DFT-r2SCAN run on double perovskite Ba₂ScSbO₆ finished: mean effective mass m* of the heavier charge carrier = 2.01 m_0, heavier-to-lighter carrier mean effective mass ratio = 3.37